Simulation summary

## Σ75 (7-51)[11-2] symmetric tilt grain boundary in fcc Rh
DFT-r2SCAN results
nearest-neighbor Rh-Rh distance (shortest): 2.47 angstrom